crystal	space group	case	method	remark	result
interstitial O in the Pd(111) subsurface	-	1.7 oxygen atoms per nm², in the most stable of the sites lying 2.15 to 4.3 Å under the surface	rev-vdW-DF2	-	max. host atom displacement 0.50 Å; host-lattice distortion energy E_dist 1.16 eV
hafnium metal (Hf)	P6₃/mmc, hexagonal	hafnium diffusion via vacancies, matrix self-diffusion	RPBE on r2SCAN geometries	-	activation energy of diffusion with equilibrium vacancies 3.23 eV
surface decomposition of W(CH₃)₆* to W(CH₂)(CH₃)₅* + H* on the Si termination of tetragonal-phase WSi₂(112)	-	-	RPBE//rev-vdW-DF2	this method puts whole depositions too far uphill	reaction energy for separately adsorbed reactants and products -0.90 eV
regular O atom near the a-HfO₂/a-InGaZnO₄ interface	-	3.1 Å into the amorphous HfO2 from interface 1, total charge +1, reaction: O-H → H on another O, sought towards the channel's middle	HISS	one path at one site in one model; not checked against measurements	forward activation energy 0.25 eV; activation energy of the reverse reaction 0.67 eV; reaction energy, ΔE -0.42 eV
In-Ga-Zn oxide (amorphous, 1:2:1 metal atomic ratio)	-	O atom (bonded to 1 In, 1 Ga and 1 Zn; to 2 In, 1 Ga and 1 Zn without the defect; 3.67 Å from the defect) at interstitial H (charge -1; as a hydroxyl; nearest metals In at 2.6 Å, Ga at 2.6 Å, In at 2.6 Å, Ga at 2.9 Å and Ga at 3.3 Å)	r2SCAN meta-GGA	such values missed their lab check; a learned potential made the glass; metals trap two of the electrons, and in HSE06 such forms are almost never as stable as charge +1; includes a lasting rearrangement of the glass; the sign means little, as η is near 1	¹⁷O quadrupolar coupling constant C_Q 3.91 MHz; ηQ 0.98
molybdenum (110) surface, bare before adsorption, with 14.3 × 10¹⁴ H atoms/cm² adsorbed	-	reaction 1/2 H2(g) → H(surface), cell area 0.84 nm²	r2SCAN+rVV10	this method missed its lab check	coverage-averaged reaction energy, 0 → this coverage -0.81 eV; mean energy of reaction for raising the coverage from 10.7 per nm² to this value -0.78 eV
bixbyite indium sesquioxide	Ia3̄, cubic	boron atom occupying an indium lattice site, off-center B at the In(C2) site, vacancy-interstitial-like geometry, charge-neutral defect	r2SCAN meta-GGA	-	boron–oxygen separation for the 5th closest O in the combined coordination environment of B and its unrelaxed site 3.11 Å; B–O stretching force constant for the 5th nearest O among the neighbors of B and of its initial site -0.7 eV/Å²; boron–oxygen separation for the 6th closest O in the combined coordination environment of B and its unrelaxed site 3.35 Å; B–O stretching force constant for the 6th nearest O among the neighbors of B and of its initial site -0.7 eV/Å²
In-Zn-O in the amorphous phase (In:Zn at. ratio 1:1)	-	O atom (bonded to 2 In and 2 Zn at 2.07 to 2.18 Å), sample 4, generated by quenching, no defect introduced	LAK on r2SCAN geometries	such values missed their lab check; a learned potential made the glass	¹⁷O quadrupolar coupling constant C_Q -3.26 MHz
bare W(100)	-	one impact of a neutral 25 eV He atom, incident along the normal, on a line that passes 0.70 Å from W at the top and 1.57 Å from W 1.5 Å below the top, slab at 0 K, at the moment of the greatest force on the projectile	r2SCAN+rVV10 on r2SCAN geometries	not checked against measurements; one trajectory, not a mean	potential energy with respect to the substrate at rest and the projectile at infinite separation 15.04 eV
clean TiN(100) with adsorbed SiH₂	-	molecularly adsorbed at 0.86 per nm²	rev-vdW-DF2	-	shortest interfacial Si-N bond, adsorbate Si to substrate N 1.83 Å
Rh + La system (two neutral atoms in free space)	-	lowest state found, φ defined by V(r) = (Z_1Z_2e²/4πε_0r)φ(r)	scalar-relativistic r2SCAN	not checked against measurements; r2SCAN's free La atom has a configuration that isn't the lowest in CCSD(T)	screening function χ at an internuclear separation of 1.1 Å 0.00454; screening function χ at an internuclear separation of 1.2 Å 0.00295; screening function χ at an internuclear separation of 1.3 Å 0.00187; screening function χ at an internuclear separation of 1.4 Å 0.00113; screening function χ at an internuclear separation of 1.5 Å 0.000614; screening function χ at an internuclear separation of 1.6 Å 0.000259
Ga-Zn-O in the amorphous phase (Ga:Zn at. ratio 2:1)	-	H atom (of a hydroxyl; nearest O at 1.000 and 1.75 Å; its O has Ga at 1.95 Å (which has 5 O), Zn at 2.10 Å (4 O), Zn at 2.10 Å (5 O)) at interstitial H (charge +1; as a hydroxyl; nearest metals Ga at 2.4 Å, Zn at 2.5 Å, Zn at 2.5 Å, Ga at 2.7 Å and Ga at 2.8 Å)	r2SCAN meta-GGA	such values missed their lab check, which had only other elements; a learned potential made the glass	²H quadrupole coupling C_Q (eQV_zz/h) 0.193 MHz; ηQ 0.05
Pd₂Al₃	P3̄m1, trigonal	V_Pd-V_Al divacancy	RPBE	the same calculation in r2SCAN missed its lab check on diffusion in compounds; a lower path may exist	in-plane migration energy Em (⊥ c) 1.01 eV; activation enthalpy of diffusion perpendicular to c, ΔHf + ΔHm, at stoichiometry and 300 °C 3.44 eV; Em along c 1.31 eV; Q∥c (formation plus migration), stoichiometric crystal at 300 °C 3.74 eV
β-trisilicon tetranitride	-	phosphorus–oxygen defect pair (P_{Si}–Oᵢ), ground-state structure at each charge state q	HSE06 hybrid DFT	the supercell may bias an open shell's anisotropy; not checked against measurements	defect level E(0/-1) − Ev, hydrostatic strain with ΔV/V₀ = -1.5% 1.614 eV; defect level E(0/-1) − Ev, hydrostatic strain with ΔV/V₀ = +1.5% 1.619 eV; CTL (0/-1) referenced to the valence band edge, +2% in-plane biaxial strain on (001) 1.717 eV; Fermi level above EV at which the stable charge state changes between 0 and -1, for the lowest-energy defect orientation at -1% strain under uniaxial stress along [100] 1.599 eV; Fermi level above EV at which the stable charge state changes between 0 and -1, for the lowest-energy defect orientation at +1% strain under uniaxial stress along [100] 1.641 eV
Si–Si bond-breaking reaction between water and SiH(GeH₃)(SiH₃)-SiH₃ (a cluster representing SiGe) under aqueous conditions	-	direct reaction in pure water with 3 more waters included explicitly, no intermediate adduct	r2SCAN-D4/SMD//B3LYP-D4	this method missed its lab check	ΔG‡ at 25 °C (maximum rise in G from the reactants or any prior minimum) 137.8 kJ/mol; log10(k_Eyring/s⁻¹) per bond at 25 °C in pure water -11.4
InO + H channel of gas-phase In(O)H dissociation	-	-	PBE0-D3(BJ)//ωB97X-D3(BJ)	not checked against measurements	BDE(0 K) 2.32 eV